InGaZnO₄ quenched into the amorphous state at 270 K ps⁻¹, Zn atom (bonded to 4 O at 1.93 to 2.07 Å), melt-quench model no. 1, without defects by r²SCAN (remark: such values missed their lab check; a learned potential made the glass) -> C_Q(⁶⁷Zn) 20.9 MHz, asymmetry parameter η of the electric field gradient tensor 0.56